Crystal	Space group	Case	Theory	Result
ScInGaTiO$_6$	R3	-	DFT-r2SCAN	net spin moment 0.10 Bohr magnetons per atom
C$_5$FeSe$_5$	C2/c	+2% biaxial strain parallel to (100)	r2SCAN+rVV10	V/N 25.0 A^3/atom